First-principles data

According to RPBE, the (100) surface of LiSr2Ge3 [Pnnm] (slab: large) has a RPBE-calculated hydrogen adsorption energy ΔE_H* of -0.343 eV.
At the RPBE level, La3Pt4In4 [Immm] shows a RPBE-calculated hydrogen adsorption energy ΔE_H* of -0.20 eV.